{"compound": "LiNbO3-type magnesium metastannate", "system": "(11-20) surface plane, 5.3 Å thin film", "method": "GGA-PBEsol", "ionization energy [eV]": 6.46}
{"compound": "GeSi5", "space_group": "P2_1/m", "system": "(010) surface plane, 7.7 Å film with H-terminated surfaces", "method": "HISS", "ionization energy [eV]": 5.32}
{"compound": "Rb2LiRhBr6", "space_group": "P-3m1", "system": "(11-20) surface, 10.9 Å film", "method": "r²SCAN", "ionization energy [eV]": 5.99}
{"compound": "Rh2O3(II)-type gallium oxide", "system": "(010) surface plane, 7.5 Å thin film", "method": "r²SCAN", "ionization energy [eV]": 6.83}
{"compound": "In5PAs4", "space_group": "Imm2", "system": "(100) surface plane, 4.3 Å thin film", "method": "MS0", "ionization energy [eV]": 5.26}
{"compound": "silver astatide (AgAt)", "space_group": "F-43m", "system": "(110) surface plane, 14.1 Å thin film", "method": "GGA-PBEsol", "remark": "doubtful: the cells may differ in a second way, such as a distortion that only some of them made, so their differences needn't come from the stated change", "ionization energy [eV]": 5.36}
{"compound": "LuO2", "space_group": "C2/m", "system": "(010) surface plane, 3.6 Å thin film", "method": "GGA-PBEsol", "ionization energy [eV]": 4.90}
{"compound": "YbF3", "system": "(010) film, about 10 Å thick", "method": "HSE", "remark": "4f levels left out", "ionization energy [eV]": 10.86}
{"compound": "Sc3AuO6", "space_group": "P-1", "system": "(100) surface plane, 12.7 Å thin film", "method": "r2SCAN+D3(BJ)", "ionization energy [eV]": 5.89}
{"compound": "InGaNAs", "space_group": "Cm", "system": "(010) surface plane, 9.2 Å thin film", "method": "r²SCAN", "ionization energy [eV]": 4.62}
{"compound": "HgZnO2", "space_group": "R-3m", "system": "(10-10) surface, 5.5 Å film", "method": "HSE", "ionization energy [eV]": 5.84}
{"compound": "WMoSeTe3", "space_group": "Pmn21", "system": "sheet, 1 layer", "method": "SCAN", "remark": "doubtful", "ionization energy [eV]": 5.16}
{"compound": "silicon disulfide (SiS2)", "system": "2D sheet", "method": "WC", "ionization energy [eV]": 6.49}
{"compound": "bismuth selenoiodide (BiSeI)", "space_group": "Pnma", "system": "(010) surface plane, 4.2 Å thin film", "observed": "BiSeI (Pnma): ionisation energy 6.3 eV (approximate; BiOI contamination observed on sample surface)", "method": "LDA", "ionization energy [eV]": 6.16}
{"compound": "SrGeN2", "space_group": "P21/c", "system": "(001) surface, 13.1 Å film", "method": "HSE", "ionization energy [eV]": 3.81}
{"compound": "Al2SiTe", "space_group": "I-42d", "system": "(110) surface plane, 10.5 Å thin film", "method": "r2SCAN+SOC", "ionization energy [eV]": 5.11}